Simulation summary

| compound | case | functional | smallest WBI between Mo and a bonded F atom | maximum Mo–F Wiberg bond index | Wiberg bond index for Mo–O(oxido) |
|---|---|---|---|---|---|
| aqueous [MoOF5]²⁻ | octahedral, doublet | ωB97M-V/SMD//B3LYP-D4 with no outer waters | 0.40 | 0.51 | 1.84 |